* C substituting for Si at the Σ5 (210)[001] symmetric tilt grain boundary in fluorite NiSi2, substituting for Si 1.1 Å from the boundary plane, one solute atom per 1.30 nm²: DFT (r2SCAN) (remark: not checked against measurements; the solute relaxes over 1 Å off that site) solute binding energy relative to a substitutional site in bulk NiSi2, negative if bound -1.42 eV